Task: estimate the HSE result for V3LaO6 (space group No. 14).
Answer: net magnetic moment μ 0.00 Bohr magnetons per atom